{"formula": "In2PSb", "sg": "Pm", "case": "Al substituting for In (site 4 of 6), 1 in 12", "xc": "HSE", "calculated widest gap in the density of states around EF [eV]": 0.416, "calculated E_LUMO − E_HOMO [eV]": 0.416}
{"formula": "LaBa8(100)", "sg": "#139", "case": "6.3 Å thick film", "xc": "r2SCAN+SOC", "remark": "doubtful: it includes the strain energy of another functional's geometry", "γ_surf [J/m^2]": 0.40}
{"formula": "dimolybdenum carbide", "sg": "#162", "xc": "optB86b-vdW", "DOS near EF (about ±0.4 eV) [states/eV per atom]": 0.657}
{"formula": "Al2Cu2Ag(101)", "sg": "#127", "case": "10.3 Å thick film", "xc": "GGA-PBEsol", "workfunction [eV]": 4.60}
{"formula": "CuRaB2O5", "sg": "#5", "case": "neutral vacant boron site, supercell size: 27 atoms, reference: pure elements", "xc": "r²SCAN", "defect formation energy [eV]": 9.34}
{"formula": "GaIn7Te3Se5", "sg": "#156", "case": "neutral vacant selenium site (site 1 of 5), supercell size: 48 atoms, reference: pure elements", "xc": "r2SCAN+D4", "remark": "doubtful: it includes the strain energy of another functional's geometry", "defect formation energy [eV]": 2.83}
{"formula": "AsTe2(10-10)", "sg": "#164", "case": "14.3 Å thick film", "xc": "r²SCAN", "workfunction [eV]": 4.63}
{"formula": "MnCs2F5", "sg": "#123", "xc": "r²SCAN", "remark": "not the ground state; doubtful", "calculated E_LUMO − E_HOMO [eV]": 0.918}